DFT results

compound  system  theory  remark  shortest Sn–Rh interatomic distance involving the solute [Å]  q_Bader of the Sn solute [e]  V_Voronoi of the Sn solute [Å3]
Sn segregant at the Ta-terminated Rh(111)/WC-type TaN(0001) coincidence interface  minimum-energy site, areal solute density 1/1.00 nm⁻², commensurate 16:13 surface cells, θ = 13.9°, ε(TaN) = 1.5%, 1.5%  DFT (r2SCAN)  an idealized interface, with no sites tried inside the TaN  2.70  0.80  14.9